Computed values

Crystal  Functional  Remark  BDE at 0 K [eV]
gas-phase dissociation AsMe2(NEt2) → AsMe2 + NEt2  CCSD(T)//ωB97X-D3(BJ)  not checked against measurements  2.46